EAM (force field) gives FeNiCo₁₆ in C2/m a compression modulus of 174 GPa.
DFT (r2SCAN) gives alpha-V₃S an enthalpy of formation of -0.6 eV per atom.
HSE12s predicts that Al₂V₃Mo₂ in C2/m (in the unit cell of Hf₂V₃Mo₂) (remark: doubtful: a control may not isolate what it is meant to, or may not be quite as described) has a density of states within about 0.2 eV of the Fermi energy of 0.596 states/eV per atom.
AM05 gives Ca3SnF2 in Cmcm (at 2 GPa) a calculated minimum direct energy gap of 1.008 eV.